First-principles data

C on O's site with added H near the interface of amorphous SiO2 on amorphous InGaZnO4 (2.5 Å into the amorphous InGaZnO4 from interface 2) was studied in TASK (remark: one site in one model; one charge is only metastable; the glass itself may hold the carrier; includes a wider rearrangement of the stack; its depth differs with its charge; the same calculation in HSE06 missed its lab check), where its thermodynamic charge-state transition energy (+1/0) measured from the valence band top of amorphous InGaZnO4 equals 3.09 eV and its thermodynamic charge-state transition energy (0/-1) measured from the valence band top of amorphous InGaZnO4 equals -0.58 eV.